[DD-r2SCAN] hafnon (hafnium(IV) silicate), defect pair of titanium substituting for hafnium and a silicon monovacancy, lowest-energy configuration for each charge state (remark: not checked against measurements): (-/3-) level relative to the valence band maximum = 3.52 eV, d(ET − EV)/dp, -1/-3 level = 14 meV/GPa, pressure derivative of the (-1/-3) level depth below the conduction-band minimum = 10 meV/GPa
[rev-vdW-DF2] W single adatom on one-layer WS₂, 1.5% biaxial stretch (remark: the same calculation in r2SCAN+rVV10 missed its lab check on barriers; a closer site of lower spin may have been missed; the adatom is metastable, as it's lower once it enters or rearranges the surface): adatom migration barrier for hopping in the most favourable direction = 0.489 eV
[G0W0@ωB97X-D3(BJ)//ωB97X-D3(BJ)] gaseous In(dmae), name: (2-dimethylaminoethoxo)indium (remark: not checked against measurements): electron binding energy of occupied level 8, numbered downward from the highest with degenerate levels taken together = 13.8 eV, electron binding energy of occupied level 9, numbered downward from the highest with degenerate levels taken together = 14.5 eV, electron binding energy of occupied level 10, numbered downward from the highest with degenerate levels taken together = 15.1 eV, electron binding energy of occupied level 11, numbered downward from the highest with degenerate levels taken together = 16.2 eV, electron binding energy of occupied level 12, numbered downward from the highest with degenerate levels taken together = 16.8 eV, electron binding energy of occupied level 13, numbered downward from the highest with degenerate levels taken together = 19.1 eV
[r2SCAN+rVV10] hydroxylated monoclinic HfO2(-111), with 2.3 terminal OH and 2.3 bridging OH per nm², band of the rock of CH3 bonded to C (mixed with the twist of CH2 bonded to C and Zn; the lower in wavenumber of 2 such; 2 modes per cell) at the reacting site after the step O-H* + ZnEt2 → O-ZnEt* + C2H6, 1.3 nm² cell (remark: the product may have lower forms): assigned motion's contribution to the vibrational band = 52 %
[DD-RSH-CAM] Al₈SbAs₇ in F4̄3m, No. 216, chromium substituting for aluminum, ordered alloy, 16e site, first shell of 3 As and 1 Sb atoms, mean neighbour distance 2.49 Å (remark: may be too deep; less sure for a partly filled d or f shell; this method missed its lab check): (0/-) level relative to the valence band maximum = 0.81 eV, (0/-) level's depth below the conduction band minimum = 0.97 eV
[r2SCAN+rVV10] β-Si₃N₄(101̄0) with NH₂ and NH coverages of 4.5 and 4.5 nm⁻², etch step (*N)SiF3 + HF(g) + H2O(g) → *NH + H2O(g) + SiF4(g) (HF breaking the last Si-N back bond, with H2O as the proton's relay; once the site has reacted with 2 HF; the site also has a dative bond to *NH2), supercell cross-section 1.32 nm²: calculated band gap of the thin slab before the reaction step, including surface states = 4.09 eV, calculated Eg (thin slab with surface states, after the step, any gaseous product desorbed) = 4.04 eV
[LDA] wurtzite AlN co-doped with Mg (8.33% of cation sites) and Sn (8.33% of cation sites), fully relaxed, one Al₄₀Mg₄Sn₄N₄₈ SQS, uniform switching through the layered hexagonal (P6_3/mmc) structure (remark: not checked against measurements): polarisation switching barrier = 187.4 meV per formula unit, end-point energy difference of the switching path (final minus initial) at fixed dopant arrangement = 1.6 meV per formula unit, Ps = ΔP/2 along the c axis = 131.0 μC/cm²
[PBEsol] Ga,V co-doped antipolar orthorhombic Pbca Hf₀.₅Zr₀.₅O₂ with 9.38% Ga and 9.38% V on the cation sites, cell and ions relaxed to zero stress, single Hf₁₃Zr₁₃Ga₃V₃O₆₄ SQS cell (remark: not checked against measurements): smallest of the three pseudocubic lattice parameters = 4.957 Å, length of the middle pseudocubic axis = 5.021 Å, longest pseudocubic lattice parameter = 5.187 Å
[HSE06] rutile tin(IV) oxide in P4₂/mnm, No. 136, defect pair of antimony substituting for tin and zinc substituting for tin, charge 0, spin 1/2, about Cs symmetry, nucleus: Sn with 6 O at 2.00 to 2.13 Å, 2.13 Å from the atom with the most spin (remark: the isotropic part lacks core polarization): isotropic ¹¹⁹Sn hyperfine coupling constant A_iso = 145 MHz, anisotropic ¹¹⁹Sn hyperfine coupling constant b (A∥ = a + 2b) = 5.51 MHz
[r2SCAN+rVV10//rev-vdW-DF2] CH3Cl adsorbed on Al/Cu-terminated η2-CuAl(001) (axes b < c < a) (remark: the same calculation in rev-vdW-DF2 missed its lab check on binding energies): adsorption Gibbs free energy ΔG_ads(T, p) at T = 200 °C and p = 10 Pa, harmonic approximation = 0.58 eV, adsorption Gibbs free energy ΔG_ads(T, p) at T = 300 °C and p = 10 Pa, harmonic approximation = 0.78 eV, adsorption Gibbs free energy ΔG_ads(T, p) at T = 400 °C and p = 10 Pa, harmonic approximation = 0.99 eV
[HSE06 on r2SCAN geometries] non-crystalline Ga-Zn oxide of metal composition Ga:Zn = 2:1, Zn atom (bonded to 4 O; 2.39 Å from the defect) at an O vacancy holding one H (charge +1; as H on metal; the missing O was bonded to 2 Ga and 2 Zn; nearest metals Zn at 1.9 Å, Ga at 1.9 Å, Zn at 2.4 Å, Ga at 2.4 Å and Zn at 3.4 Å) (remark: such values missed their lab check; a learned potential made the glass): ⁶⁷Zn quadrupolar coupling constant C_Q = -24.0 MHz
[PBEsol] hydroxylated α-Al2O3(0001), with 15.3 bridging OH per nm², band of the Mo-F stretch of F bonded to Mo (the higher in wavenumber of 2 such; one mode per cell) at the reacting site after the step O-H* + MoF6 → O-MoF5* + HF, 1.4 nm² cell (remark: not checked against measurements; the product may have lower forms): out-of-plane IR intensity per cell = 74 km/mol
[r2SCAN+rVV10//rev-vdW-DF2] H adsorbed on the Rh(211) surface with 2.2 preadsorbed EtCp ligands per nm², cell cross-section 1.78 nm^2 (remark: the same calculation in rev-vdW-DF2 missed its lab check on clean surfaces; the search may have missed a lower arrangement of the layer; the slab's lower magnetic state isn't used; the clean surface's cell may differ in width): change in adsorption energy relative to the clean surface (positive = weaker binding) = 0.08 eV
[r2SCAN] ZrN in Fm-3m, in hydrostatic tension (remark: past the first instability in r2SCAN): ΔV/V0 at an average linear strain of 8% = 26.0 %, ΔV/V0 at an average linear strain of 10% = 33.1 %, ΔV/V0 at an average linear strain of 12% = 40.5 %, ΔV/V0 at an average linear strain of 14% = 48.2 %, ΔV/V0 at an average linear strain of 16% = 56.1 %, ΔV/V0 at an average linear strain of 18% = 64.3 %
[r2SCAN] AlAs (aluminium arsenide) in F4̄3m, No. 216, stretched along [100] with all other stress components relaxed to a constant 8 GPa hydrostatic pressure, stress and strain in excess of their hydrostatic values: σ_true (tension, ε = 15%) = 16.4 GPa, σ_true (tension, ε = 17.5%) = 19.6 GPa, σ_true (tension, ε = 20%) = 22.7 GPa
[r2SCAN+rVV10] single W adatom on the Ag(100) surface (remark: this method missed its lab check on metal adatoms): ΔE_ads from the free atom (negative = exothermic) = -2.667 eV